Computed values

formula	symmetry	functional	result
Pb2MgSSe2	Imm2	PBEsol	polycrystalline transverse sound velocity 1.965 km s⁻¹; ΘD (elastic) 223.8 K
tetragonal Rh₃Zr₂Y	P4/mmm	r2SCAN	D_calc 8.648 g/cc; mean nearest-neighbour distance 2.827 angstrom; unit cell dimension a 3.265 angstrom; c 10.45 angstrom; average distance from the Zr site to its 8 nearest neighbors 2.808 angstrom